crystal, symmetry, method, remark, heat of formation [eV per atom]
cubic PbCsF3, Pm-3m, PET-MAD-S 1.6 (machine-learned potential), -, -2.72
AlGa2InP4, R3m, LDA, doubtful: it includes the strain energy of another functional's geometry, -0.38